{"compound": "trigonal Cr3WMo2C6", "space_group": "P3m1", "system": "V_{Mo} (q = 0) center (site 1 of 2), 48-atom supercell", "method": "MN15-L", "electronic DOS in a window of about ±0.4 eV centered on the Fermi energy [states/eV per atom]": 0.307}
{"compound": "W8Cr", "space_group": "I4/mmm", "method": "HISS", "electronic DOS in a window of about ±0.4 eV centered on the Fermi energy [states/eV per atom]": 0.322}
{"compound": "orthorhombic BaNiGa2", "space_group": "Cmcm", "system": "Ag_{Ni} center, sublattice concentration 1/8", "method": "PBEsol", "electronic DOS in a window of about ±0.4 eV centered on the Fermi energy [states/eV per atom]": 0.564}
{"compound": "rhombohedral Zr3Ag3S8", "space_group": "R-3m", "method": "OFR2", "electronic DOS in a window of about ±0.4 eV centered on the Fermi energy [states/eV per atom]": 0.288}
{"compound": "orthorhombic Ti4NiAl7", "space_group": "Immm", "system": "V_{Ti} (q = 0) center (next to 10 Al and 2 Ti), 36-atom supercell", "method": "r2SCAN", "electronic DOS in a window of about ±0.4 eV centered on the Fermi energy [states/eV per atom]": 0.565}
{"compound": "BaMoSbO6", "space_group": "P312", "system": "neutral O interstitial, 27-atom cell", "method": "rVV10", "electronic DOS in a window of about ±0.4 eV centered on the Fermi energy [states/eV per atom]": 0.108}
{"compound": "TiTaV2O6", "space_group": "R3", "system": "Mo substituting for V (site 1 of 2), 1 in 8", "method": "r2SCAN", "remark": "doubtful: the average over energy may be far from the value at the Fermi level itself, and can even change the other way", "electronic DOS in a window of about ±0.4 eV centered on the Fermi energy [states/eV per atom]": 0.283}
{"compound": "hexagonal AuCu6Sn5", "space_group": "P-6m2", "system": "Cu_{i} (q = 0) center, 36-atom supercell", "method": "PBEsol", "electronic DOS in a window of about ±0.4 eV centered on the Fermi energy [states/eV per atom]": 0.360}
{"compound": "trigonal Ti3TaGa2C2", "space_group": "P3m1", "system": "Cl_{C} center (next to 6 Ti), sublattice concentration 1/8", "method": "PBEsol", "electronic DOS in a window of about ±0.4 eV centered on the Fermi energy [states/eV per atom]": 0.383}
{"compound": "4H(b)-TaSe2", "system": "Na_{Ta} center (site 2 of 2), 25% Na doping", "method": "r²SCAN+rVV10", "electronic DOS in a window of about ±0.4 eV centered on the Fermi energy [states/eV per atom]": 0.562}
{"compound": "cubic BaSrAl4", "space_group": "F-43m", "system": "V_{Ba} (q = 0) center, 24-atom supercell", "method": "LDA", "electronic DOS in a window of about ±0.4 eV centered on the Fermi energy [states/eV per atom]": 0.554}
{"compound": "cubic Ca2PtAu", "space_group": "Fm-3m", "system": "Zr_{Ca} center, sublattice concentration 1/16", "method": "HISS", "electronic DOS in a window of about ±0.4 eV centered on the Fermi energy [states/eV per atom]": 0.406}
{"compound": "cubic MgScCu4", "space_group": "F-43m", "method": "LDA", "electronic DOS in a window of about ±0.4 eV centered on the Fermi energy [states/eV per atom]": 0.509}
{"compound": "tetragonal VWCr2", "space_group": "P4/mmm", "system": "Bi_{W} center, sublattice concentration 1/8", "method": "HISS", "electronic DOS in a window of about ±0.4 eV centered on the Fermi energy [states/eV per atom]": 0.437}
{"compound": "tetragonal La2Ni3CuAs4", "space_group": "P-4m2", "method": "PBEsol", "electronic DOS in a window of about ±0.4 eV centered on the Fermi energy [states/eV per atom]": 0.379}
{"compound": "Cu3Au-type MnNi3", "system": "As_{Ni} center, sublattice concentration 1/24", "method": "PBEsol", "electronic DOS in a window of about ±0.4 eV centered on the Fermi energy [states/eV per atom]": 0.981, "spin polarization P close to the Fermi level [%]": 19.16, "maximum local spin moment [Bohr magnetons]": 3.147}
{"compound": "orthorhombic Pd2Au3In", "space_group": "Fddd", "system": "Ga_{In} center, 16.7% Ga doping", "method": "r²SCAN+SOC", "electronic DOS in a window of about ±0.4 eV centered on the Fermi energy [states/eV per atom]": 0.331}
{"compound": "tetragonal CrMn2Pt", "space_group": "P4/mmm", "system": "Cu_{Mn} center, 12.5% Cu doping", "method": "r2SCAN", "remark": "doubtful", "electronic DOS in a window of about ±0.4 eV centered on the Fermi energy [states/eV per atom]": 0.352, "spin polarization P close to the Fermi level [%]": -42.40, "total spin moment per cell [Bohr magnetons]": 12.04, "maximum local spin moment [Bohr magnetons]": 3.820}
{"compound": "TiPd2", "space_group": "I4/mmm", "system": "Ga substituting for Pd, 1 in 18", "method": "r2SCAN", "electronic DOS in a window of about ±0.4 eV centered on the Fermi energy [states/eV per atom]": 0.528}
{"compound": "monoclinic In6AlP3As4", "space_group": "Cm", "system": "Sn_{As} center (site 4 of 4), sublattice concentration 1/12", "method": "HSE06", "electronic DOS in a window of about ±0.4 eV centered on the Fermi energy [states/eV per atom]": 0.345}
{"compound": "orthorhombic Zr4C3O", "space_group": "Cmmm", "system": "P_{O} center, sublattice concentration 1/4", "method": "r2SCAN", "electronic DOS in a window of about ±0.4 eV centered on the Fermi energy [states/eV per atom]": 0.237}
{"compound": "tetragonal ScPdAuAg", "space_group": "I-4m2", "method": "r²SCAN+SOC", "electronic DOS in a window of about ±0.4 eV centered on the Fermi energy [states/eV per atom]": 0.390}
{"compound": "TaNiSi", "space_group": "Pnma", "method": "HSE06", "electronic DOS in a window of about ±0.4 eV centered on the Fermi energy [states/eV per atom]": 0.393}
{"compound": "tetragonal Ag12Zn3Ga", "space_group": "P4/mmm", "system": "Zn_{Ag} (q = 0) center (site 3 of 5), 32-atom supercell", "method": "HSE06", "electronic DOS in a window of about ±0.4 eV centered on the Fermi energy [states/eV per atom]": 0.259}
{"compound": "karelianite (V2O3)", "method": "PBEsol", "electronic DOS in a window of about ±0.4 eV centered on the Fermi energy [states/eV per atom]": 0.513, "spin polarization P close to the Fermi level [%]": 22.93, "maximum local spin moment [Bohr magnetons]": 0.870, "experiment": "ordered moment 1.2 μB (for V)"}
{"compound": "triclinic Hf3Zr5N8", "space_group": "P-1", "system": "V_{N} (q = 0) center (site 2 of 4), 32-atom supercell", "method": "vdW-DF2", "electronic DOS in a window of about ±0.4 eV centered on the Fermi energy [states/eV per atom]": 0.335}
{"compound": "MgNi2Si2", "space_group": "I4/mmm", "method": "r²SCAN+rVV10", "electronic DOS in a window of about ±0.4 eV centered on the Fermi energy [states/eV per atom]": 0.459}
{"compound": "tetragonal Ru2PtNiAl4", "space_group": "P4mm", "system": "Mn_{Ru} center (14-fold site), sublattice concentration 1/8", "method": "r2SCAN", "remark": "doubtful", "electronic DOS in a window of about ±0.4 eV centered on the Fermi energy [states/eV per atom]": 0.342, "total spin moment per cell [Bohr magnetons]": 3.62}
{"compound": "monoclinic Ca2IrGaO6", "space_group": "C2/m", "method": "PBEsol", "electronic DOS in a window of about ±0.4 eV centered on the Fermi energy [states/eV per atom]": 0.474, "spin polarization P close to the Fermi level [%]": -26.51, "maximum local spin moment [Bohr magnetons]": 0.758}
{"compound": "Sr6Sn2O", "space_group": "P-3m1", "method": "MS-PBEl", "remark": "doubtful: the average over energy may be far from the value at the Fermi level itself, and can even change the other way", "electronic DOS in a window of about ±0.4 eV centered on the Fermi energy [states/eV per atom]": 0.225}
{"compound": "orthorhombic Au2GaSn2", "space_group": "Cmc2_1", "system": "Cd_{Ga} center, sublattice concentration 1/6", "method": "HSEsol", "electronic DOS in a window of about ±0.4 eV centered on the Fermi energy [states/eV per atom]": 0.261}
{"compound": "orthorhombic AuSbTe2", "space_group": "Cmmm", "system": "Au_{i} (q = 0) center, 32-atom supercell", "method": "PBEsol", "electronic DOS in a window of about ±0.4 eV centered on the Fermi energy [states/eV per atom]": 0.465}